According to RPBE, diffusion of carbon in bulk ruthenium (remark: the same calculation in r2SCAN missed its lab check) has a C interstitial migration energy barrier of 1.39 eV.
At the DFT (PBEsol) level, C diffusion along the coincidence interface of Ru(0001) with Ti-terminated TiN(111) (matched at 16:13 surface cells, rotated by 13.9°, TiN strained by 0.3% and 0.3%) (remark: the same calculation in r2SCAN missed its lab check; an idealized interface) shows a C_i migration barrier, [2-1-10] direction of 2.58 eV and a C_i migration barrier, [01-10] direction of 2.58 eV.